Crystal & Space group & System & Method & Mean density of states in a window of roughly ±0.2 eV centred on E$_{F}$ [states/eV per atom] \\
\hline
trigonal Rh$_{2}$Al$_{2}$Sn & P$\bar{3}$m1, no. 164 & on the lattice of Rh2In2Sn & LDA (VWN) & 0.498 \\